Computed values

r²SCAN+rVV10 gives a (001)-oriented surface of MgPb (space group C2/m, No. 12) (21.4 Å thick film) a D(E) averaged from about 0.2 eV below to about 0.2 eV above E_F of 0.410 states/eV per atom.
DFT-PBE gives TaWSi4 (space group C2/m, No. 12) a D(E) averaged from about 0.2 eV below to about 0.2 eV above E_F of 0.238 states/eV per atom.
DFT-PBE gives a (001)-oriented surface of cobalt monoboride (space group Pnma, No. 62) (3.9 Å thick film) a D(E) averaged from about 0.2 eV below to about 0.2 eV above E_F of 1.175 states/eV per atom.
DFT (r2SCAN) gives a two-dimensional (2D) nanosheet of Bi3Se4 (space group R-3m, No. 166) (2 layers thick) a D(E) averaged from about 0.2 eV below to about 0.2 eV above E_F of 0.367 states/eV per atom.
DFT (r2SCAN) gives TaW2 (space group Fmmm, No. 69) a D(E) averaged from about 0.2 eV below to about 0.2 eV above E_F of 0.440 states/eV per atom and an average band velocity magnitude at E_F of 7.483 10⁵ m/s.
PBEsol+D3(BJ) predicts that hcp cadmium metal (remark: doubtful) has a D(E) averaged from about 0.2 eV below to about 0.2 eV above E_F of 0.259 states/eV per atom.
rSCAN predicts that a (001) film of HfTa2Ge2Si4 (about 13 Å thick (on the ordered crystal's own axes), with Ga for the outermost Si) has a D(E) averaged from about 0.2 eV below to about 0.2 eV above E_F of 0.401 states/eV per atom.
DFT-PBE gives the (10-10) surface of NiAs-type CrTe (space group P63/mmc) (10.7 Å film) a D(E) averaged from about 0.2 eV below to about 0.2 eV above E_F of 0.457 states/eV per atom, a spin polarisation near the Fermi level of 59.17 % and a maximum spin magnetic moment on a single atom of 3.468 Bohr magnetons.